Computed values

Formula	Symmetry	System	Theory	Remark	Result
AbbA CbbC-stacked GaSe-type In2SeTe bilayer, upper layer Te-In-In-Se and lower layer Se-In-In-Te from the bottom	-	stacking listed bottom to top, anions in uppercase	HSE06 on r²SCAN+rVV10 geometries	not checked against measurements	calculated band-gap energy 1.6 eV
baddeleyite (zirconia)	-	substitutional As impurity at the O site (AsO), O site type: 4 × Zr at mean 2.21 Å, spin polarization 0 μB at q = +5 and 1 μB at q = +4, metastable minimum used for q = +5	HSE	it has rearranged away from the named sites; one charge is never the lowest (negative U); an unsure charge correction	(5+/4+) defect level above the top of the valence band 1.80 eV; (5+/4+) defect level below the bottom of the conduction band 3.49 eV
amorphous indium-zinc oxide (1:3 In:Zn)	-	metal atom (of those within 4 Å) whose 1s level changes most at interstitial H (charge +1)	r²SCAN ΔSCF	not checked against measurements; a learned potential made the glass; without the cell's charged background, about 0.2 eV higher per unit of positive charge; some sites include a lasting rearrangement of the glass	In 3d core-level shift (CLS) averaged over 6 In sites and referenced to the mean In binding energy in the defect-free film 0.19 eV; lowest In 3d binding energy shift among 6 In sites with respect to the In average in the defect-free film -0.23 eV; maximum ΔEB(In 3d) over 6 In-occupied sites, referenced to the mean for In in the defect-free film 0.40 eV; mean In 3d core-level binding-energy shift over the 3 sites bonded to 5 O (relative to the In mean in the defect-free film) 0.20 eV; mean In 3d core-level binding-energy shift over the 3 sites bonded to 6 O (relative to the In mean in the defect-free film) 0.17 eV; Zn 2p core-level shift (CLS) averaged over 25 Zn sites and referenced to the mean Zn binding energy in the defect-free film 0.24 eV
subsurface N_i beneath Ni/Si-terminated NiSi(010)	-	b < a < c setting, least strongly bound N of an adlayer of 10.4 nm⁻² (6/cell), others kept on the surface, lowest-energy subsurface site ≤ 2.15 Å deep	rev-vdW-DF2	this method missed its lab check on pure metals; a host atom moved far off its site; metastable, as a structure with a displaced host atom lies lower	energy referenced to nitrogen adsorbed on the surface 0.65 eV
a-HfO2/a-SiO2 stack	-	O atom (bonded to 3 Hf at 2.01 to 2.07 Å; 2.1 Å from the defect's centre; 3.0 Å into the amorphous HfO2 from the interface) at interstitial H (charge -1; 2.9 Å into the amorphous HfO2 from the interface) in a stack	HSE06 ΔSCF	atoms' shifts narrowly missed their lab check; one small model of the interface; includes a wider rearrangement of the stack	O 1s binding energy shift with respect to the same atom without the defect -0.44 eV
gallium phosphide (GaP)	-	substitutional Ge impurity at the P site (GeP), defect charge 0, electron spin 1/2, point symmetry ~C1	DD-PBE0 on HSE06 geometries	sensitive to the k-mesh	spin population summed over all Ga atoms 0.23 electrons; spin population summed over all Ge atoms 0.22 electrons; spin population summed over all P atoms 0.55 electrons
bixbyite indium oxide	Ia-3	Ti–O defect pair (Ti_In–O_i), charge +2, C1 symmetry, local vibrational mode: the only one found about its light atoms, mainly a stretch of O-O	r²SCAN	its lab check passed, but had no case like this; further local modes may be missing	Δω_harm (¹⁶O → ¹⁸O at the defect O) -30.0 cm⁻¹; harmonic ¹⁶O → ¹⁸O isotope shift for an O atom 1.34 Å from the defect O atom -29.0 cm⁻¹
gaseous ReO2(NMe2)	-	name: (dimethylamido)dioxorhenium	binary-encounter-Bethe (BEB) theory on G0W0 levels//ωB97X-D3(BJ)	not checked against measurements	electron-impact total ionization cross section (TICS) at 70 eV 16.1 Å²; electron-impact total ionization cross section (TICS) at 100 eV 16.0 Å²; electron-impact total ionization cross section (TICS) at 200 eV 13.1 Å²; electron-impact total ionization cross section (TICS) at 500 eV 7.94 Å²; electron-impact total ionization cross section (TICS) at 1000 eV 4.87 Å²